Calculated properties

MoPt4Rh4 [I4/mmm] / DFT (r2SCAN) / occupation n_4d per Mo atom: 5.0 / Mo 4d-band center vs. E_F (occupied states): -3.67 eV / occupation n_4d per Rh atom: 8.2 / Rh 4d-band center vs. E_F (occupied states): -2.87 eV / occupation n_5d per Pt atom: 8.8 / Pt 5d-band center vs. E_F (occupied states): -4.08 eV
Sc2Co5ZnB2 [P4/mbm] / DFT (r2SCAN) / average volume per atom: 11.1 Å³ per atom
F3OSb [P4_2/mnm] / r²SCAN+rVV10 / m_e* in the ab plane: 0.96 m_e / m_e* along c: 0.37 m_e
Ag6Al4Ca [P-6m2] / DFT (r2SCAN) / ε″ (interband, 0.5 eV): 113 / ε″ (interband, 0.75 eV): 68 / ε″ (interband, 1 eV): 41 / ε″ (interband, 1.25 eV): 26 / ε″ (interband, 1.5 eV): 15 / ε″ (interband, 2 eV): 13
Ti3TaZn [C2/m] / DFT (r2SCAN) / N(E_F): 0.87 per eV per atom
Ca3MgTe4 [Cmmm] / r²SCAN shifted to the HSE06 gap with spin–orbit coupling / calculated E_onset − E_g: 0.73 eV / E_onset (direct absorption, α = 10/μm): 3.53 eV / direct absorption coefficient at 589 nm: 0.00 per μm / ideal solar conversion efficiency of a 0.5 micron thick PV cell without phonon-assisted absorption: 7.3 %
Cs3F7Th [Cm] / DFT (r2SCAN) / CBM effective mass: 0.62 m_e
Cs2O4PbZn [I-4] / DFT (r2SCAN) / CBM effective mass: 0.44 m_e